First-principles data

With PBE+D3(BJ), we obtain for Pb$_2$CO$_2$ in I-4m2 a volume of 17 Å³ per atom. With r²SCAN+D3(BJ), we obtain for ordered CaCl$_{1.5}$Br$_{0.5}$ in P3m1 a volume of 29 Å³ per atom.